r2SCAN+rVV10 predicts that C18H17ClO2S (space group P-1) has a ΔE_f of -0.12 eV per atom.
r2SCAN+rVV10 predicts that Ba7As3 (space group P6_3mc) has a ΔE_f of -1.01 eV per atom.
r2SCAN+rVV10 gives InTe3 (space group Cmcm) a ΔE_f of -0.19 eV per atom.
r²SCAN predicts that Li6Zr6HCl18 (space group P1) has a ΔE_f of -1.95 eV per atom.